First-principles data

1. La-Cu-Bi compound La5CuBi3 in P63/mcm: r2SCAN meta-GGA (remark: the magnetic order is undecided) largest local moment 0.35 μB, μ0M 0.11 T, modulus of the electron spin polarization P(EF) 5 %
2. hafnium titanium nitride (HfTiN) in I41md: r²SCAN, at 300 K with vibrations r2SCAN volume at 300 K including vibrational effects 14.29 A^3/atom
3. Sr3TaSb3O in Pnma: strained cells' stresses (r²SCAN+rVV10) AMSET input longitudinal modulus 58 GPa
4. ZnWO4 in P2/c: an optimally tuned hybrid (PBE-based) optimally tuned short-range exact-exchange fraction 22.3 %, quadratic spread of the Wannier function used to tune the functional 1.08 Å²
5. La-Co-In compound La7Co2In3 in Cmmm: r²SCAN+rVV10 density ρ 6.76 g/cm3, energy above the convex hull of competing phases 60 meV/atom, atomization energy per atom 4.27 eV per atom, DOS at EF 0.70 per eV per atom
6. La4SiO2 in R-3m: r2SCAN meta-GGA density ρ 6.03 g/cm3, energy above the convex hull of competing phases 241 meV/atom, atomization energy per atom 5.49 eV per atom, DOS at EF 0.42 per eV per atom
7. BaMnTeO6 in P312: Boltzmann equation in r²SCAN (remark: without scattering by spins) κL anisotropy (max/min) at 300 K from the r²SCAN phonon BTE 2.02, minimum principal component of κph(300 K) from the BTE at the r²SCAN level 4.84 W/(m K), average κL (r2SCAN, 300 K) 8.14 W/(m K)
8. hafnium titanium nitride (Hf2TiN2) in C2/m: linear response in r²SCAN electron-phonon coupling constant λ 0.43
9. HfTe4 in P4/mcc: r2SCAN meta-GGA MFP below which phonons contribute 50% of κ_lat at 300 K (r²SCAN, BTE) 42.7 nm, 4ph scattering rate Γ_4ph normalised by the total rate for heat-carrying modes at 300 K (BTE with r2SCAN force constants) 2.9 %
10. cobalt ruthenium selenide (CoRuSe4) in P21/c: r2SCAN meta-GGA incompressibility 111 GPa
11. thorium hafnium nitride (ThHfN2) in I41/amd: r2SCAN meta-GGA enthalpy of formation -1.60 eV per atom
12. K2NiF4-type distrontium ruthenate: r²SCAN+DMFT at 600 K with no U on the anions T_vis of a 10 nm film from DMFT 80.2 %, reflectivity at 633 nm (DMFT) 13 %, computed paramagnetic-state gap in the dynamical mean-field theory calculation of optical properties 0.0 eV
13. copper gallium iodide (CuGaI4) in I-4: r²SCAN with independent particles and HSE06's gap, where absorption reaches 1 per μm (remark: by direct transitions alone, 0.08 eV above the indirect gap) E(α = 1 μm⁻¹) 3.05 eV
14. Li4Ca2MgSi2N6 in C2/m: r2SCAN meta-GGA net spin moment 0.00 μB/atom
15. Sc2CI2 in R-3m: HSE06 hybrid DFT electron mobility along the channel 99.2 cm2/V·s, 1/τ_POP of channel electrons 44.5 per ps
16. iron antimonate in Cmmm, temperature: 300: r²SCAN+U relative weight of four-phonon processes in the scattering of heat-conducting phonons at 300 K (r2SCAN+U Boltzmann transport) 3.9 %, MFP above which phonons contribute half of κL at 300 K from the Boltzmann transport equation with r²SCAN+U 58.6 nm